Computed values

Q: What does LAK on r²SCAN geometries give for an O atom (neighbours Zn at 1.91 Å (which has 4 O), In at 2.07 Å (5 O), In at 2.07 Å (6 O); 2.41 Å from the defect) at interstitial H (charge 0; as H on metal; nearest metals Zn at 1.7 Å, Zn at 1.7 Å, Ga at 2.8 Å, In at 3.1 Å and In at 3.2 Å) in amorphous phase of InGaZnO4 (3 K/ps quench) (remark: a learned potential made the glass; the structure isn't a minimum in HSE06; this form is never the stable one in HSE06)?
A: The isotropic component of the ¹⁷O hyperfine tensor is -40.8 MHz, the smallest-magnitude principal value of the ¹⁷O hyperfine tensor is -13.1 MHz, the intermediate-magnitude principal component of the oxygen-17 hyperfine interaction is -13.5 MHz and the largest-magnitude principal component of the oxygen-17 hyperfine interaction is -95.9 MHz.